First-principles data

| Crystal | System | Theory | Remark | Dopant-induced VB edge shift (host-core reference) [eV] | Bloch character retained by the valence band edge [%] | Te-projected weight of the valence-band edge [%] | Energy shift of the bottom of the conduction band on doping, with the cores of the host atoms lined up [eV] | Unfolded spectral weight of the conduction band minimum [%] | Fraction of the conduction band edge state on tellurium [%] |
|---|---|---|---|---|---|---|---|---|---|
| substitutionally Te-doped InAlP2 (P-4m2, 1.56% of P sites, 3.4×10²⁰ cm⁻³) | ordered alloy supercell, periodic charge-neutral doping, pristine r2SCAN lattice constants, SOC not included | LAK on r²SCAN geometries | not checked against measurements | -0.018 | 99 | 1.2 | -0.039 | 96 | 1.3 |